1. TiRu3Al6 (Amm2, orthorhombic), under biaxial strain of +2% in the (010) plane: PBE+rVV10L mean density of states in a window of roughly ±0.2 eV centred on E_F 0.436 states/eV per atom
2. LiRhIn2 (Fm-3m, cubic): rSCAN mean density of states in a window of roughly ±0.2 eV centred on E_F 0.353 states/eV per atom, average band velocity magnitude at E_F 9.489 10⁵ m/s
3. ZrSnSe4 (C2/m): r2SCAN+D3(BJ) (remark: doubtful) mean density of states in a window of roughly ±0.2 eV centred on E_F 0.150 states/eV per atom
4. HfTaC2 (R-3m, rhombohedral), (0001) plane strained biaxially by -1.5%, remaining dimensions unchanged: PBE mean density of states in a window of roughly ±0.2 eV centred on E_F 0.221 states/eV per atom, energy difference ΔE with respect to the unstrained lattice 11.79 meV/atom, average in-plane stress (tensile positive) -10.93 GPa
5. TiPtSiGe (Pmc21, orthorhombic), under biaxial strain of +3% in the (001) plane: PBEsol (remark: doubtful: it relaxed to a cell whose proportions differ from the given one's by over 8%) mean density of states in a window of roughly ±0.2 eV centred on E_F 0.670 states/eV per atom, energy difference ΔE with respect to the unstrained lattice 13.05 meV/atom, average in-plane stress (tensile positive) 4.032 GPa
6. ZrPtAl2 (Pmma, orthorhombic): PBEsol mean density of states in a window of roughly ±0.2 eV centred on E_F 0.507 states/eV per atom
7. rock salt titanium(IV) carbide, pressurized to 8 GPa: PBEsol mean density of states in a window of roughly ±0.2 eV centred on E_F 0.150 states/eV per atom
8. VSi (Cmmm, orthorhombic): LDA mean density of states in a window of roughly ±0.2 eV centred on E_F 0.714 states/eV per atom, average band velocity magnitude at E_F 4.288 10⁵ m/s
9. NiCu (P-6m2, hexagonal): PBEsol (remark: doubtful) mean density of states in a window of roughly ±0.2 eV centred on E_F 0.824 states/eV per atom, near-E_F spin polarization -23.41 %
10. NbZr2O6 (P-3m1, trigonal), (0001) plane strained biaxially by +3.6%, remaining dimensions unchanged: LAK (remark: doubtful: the average over energy may be far from the value at the Fermi level itself, and can even change the other way) mean density of states in a window of roughly ±0.2 eV centred on E_F 0.747 states/eV per atom
11. VSiC2 (P63mc, hexagonal), [1-100] axis strained uniaxially by -2.25%: LDA mean density of states in a window of roughly ±0.2 eV centred on E_F 0.516 states/eV per atom
12. RuCS (Pmn21, orthorhombic), under biaxial strain of -3.6% in the (100) plane: PBE mean density of states in a window of roughly ±0.2 eV centred on E_F 0.312 states/eV per atom, energy difference ΔE with respect to the unstrained lattice 53.34 meV/atom, average in-plane stress (tensile positive) -20.26 GPa
13. Cd3CSe (Pmmm, orthorhombic), fixed Cd3CTe cell: PBE mean density of states in a window of roughly ±0.2 eV centred on E_F 0.211 states/eV per atom
14. CuInO2 (P3m1), at 4 GPa: PBEsol+U mean density of states in a window of roughly ±0.2 eV centred on E_F 0.330 states/eV per atom, average band velocity magnitude at E_F 2.111 10⁵ m/s
15. cobalt monoaluminide (CoAl) (P213, cubic): PBE mean density of states in a window of roughly ±0.2 eV centred on E_F 0.769 states/eV per atom
16. Pt3Cu (P-6m2, hexagonal), fixed Co3Cu cell: r2SCAN mean density of states in a window of roughly ±0.2 eV centred on E_F 0.635 states/eV per atom, average band velocity magnitude at E_F 6.831 10⁵ m/s